Simulation summary

MoCl5 adsorbed on a full inhibitor layer of butanoic acid (bound by nPrCOOH → C4H7O* + O* + ½ H2; 4.0 per nm²) on bare W(110) (1.48 nm² cell) was studied in rev-vdW-DF2//r²SCAN+rVV10 (remark: not checked against measurements), where its E_ads of the molecule (negative = bound) equals -1.12 eV.
Within rev-vdW-DF2//r²SCAN+rVV10, HfCl4 adsorbed on a full inhibitor layer of benzotriazole (bound by benzotriazole → C6H5N3*; 1.9 per nm²) on bare (0001) face of ruthenium (1.57 nm² supercell) (remark: not checked against measurements) is found to have an E_ads of the molecule (negative = bound) of -2.22 eV.
(cyclopentadienyl)tris(dimethylamido)hafnium adsorbed on a full inhibitor layer of butylamine (bound by BuNH2 → C4H11N*; 1.7 per nm²) on a-Si3N4 surface bearing 4.3 NH2 groups and 4.3 NH groups per nm² (1.16 nm² supercell) was studied in optB88-vdW//r²SCAN+rVV10 (remark: not checked against measurements; one patch of a glass that a learned potential made; the slab has a lower form), where its E_ads of the molecule (negative = bound) equals -1.35 eV.
Within optB88-vdW//r²SCAN+rVV10, isopropoxodimethylaluminium adsorbed on bare (111) face of copper (0.88 nm² supercell) (remark: not checked against measurements) is found to have an E_ads of the molecule (negative = bound) of -1.29 eV.
Within rev-vdW-DF2//r²SCAN+rVV10, GeCl4 adsorbed on methylated amorphous SiO2 as a model for SiOCH, with 2.8 Si–CH3 nm⁻² and 1.4 OH nm⁻² (1.45 nm² supercell) (remark: not checked against measurements; one patch of a glass that a learned potential made; the slab may have a lower form) is found to have an E_ads of the molecule (negative = bound) of -0.42 eV.
Within ωB97M-V//r²SCAN+rVV10, H2O adsorbed on a full inhibitor layer of pivalic acid (bound by tBuCOOH + OH* → C5H9O2* + H2O; 3.3 per nm²) on amorphous HfO2 with 6.7 OH per nm² (1.19 nm² cell) (remark: r2SCAN+rVV10 missed its lab check on layers' densities and losses; one patch of a glass that a learned potential made) is found to have an E_ads of the molecule (negative = bound) of -0.81 eV.
Within r²SCAN+rVV10, tetrakis(dimethylamido)zirconium adsorbed on a full inhibitor layer of acetic acid (bound by AcOH → C2H3O2* + ½ H2; 5.6 per nm²), less one molecule per cell, on bare TiN(100) (1.78 nm² cell) (remark: not checked against measurements; its electronic state is in doubt) is found to have an E_ads of the molecule (negative = bound) of -1.23 eV.
MoCl5 adsorbed on a full inhibitor layer of acetic acid (bound by AcOH + OH* → C2H3O2* + H2O; 4.1 per nm²) on amorphous TiO2 with 4.1 OH/nm² (1.46 nm² supercell) was studied in HSE06-D3(BJ)//r²SCAN+rVV10 (remark: not checked against measurements; one patch of a glass that a learned potential made), where its E_ads of the molecule (negative = bound) equals -1.10 eV.
MoOF4 adsorbed on a full inhibitor layer of aniline (bound by aniline + OH* → C6H6N* + H2O; 4.5 per nm²), less one molecule per cell, on amorphous Al2O3 with 7.2 OH/nm² (1.11 nm² supercell) was studied in r²SCAN+rVV10 (remark: not checked against measurements; one patch of a glass that a learned potential made; the adsorbed precursor has a lower state, perhaps behind a barrier; the slab has a lower form), where its E_ads of the molecule (negative = bound) equals -1.22 eV.
MoOF4 adsorbed on a full inhibitor layer of (dimethylamino)trimethylsilane (bound by SiMe3(NMe2) → SiC5H14N* + ½ H2; 2.0 per nm²), less one molecule per cell, on bare (110) face of molybdenum (1.54 nm² supercell) was studied in optB88-vdW//r²SCAN+rVV10 (remark: not checked against measurements), where its E_ads of the molecule (negative = bound) equals -3.95 eV.
AsH3 adsorbed on Si(100)-(2×1):Cl with one Cl per dimer atom (1.18 nm² supercell) was studied in ωB97M-V//r²SCAN+rVV10 (remark: not checked against measurements), where its E_ads of the molecule (negative = bound) equals -0.17 eV.
Within optB88-vdW//r²SCAN+rVV10, HfCl4 adsorbed on a full inhibitor layer of aniline (bound by aniline + OH* → C6H6N* + H2O; 4.2 per nm²), less one molecule per cell, on Cu2O(100) with a bridging OH density of 5.6 nm⁻², as a model of the native oxide on Cu (1.43 nm² supercell) (remark: not checked against measurements) is found to have an E_ads of the molecule (negative = bound) of -1.24 eV.